With r2SCAN, we obtain for Ti substituting for Sc in NiAs-type ScTe (P63/mmc) (under +1% of biaxial strain in the (0001) plane, 1 in 18) a density of states within about 0.4 eV of the Fermi level of 0.670 states/eV per atom, a spin polarisation near the Fermi level of 1.66 %, a net spin moment of the cell of 1.67 μB and a largest spin moment on one atom of 1.464 μB. With vdW-DF, we obtain for a neutral Se-on-S antisite (site 1 of 3) in NbWS3Se (P3m1) (24-atom cell) (remark: doubtful) a density of states within about 0.4 eV of the Fermi level of 0.388 states/eV per atom.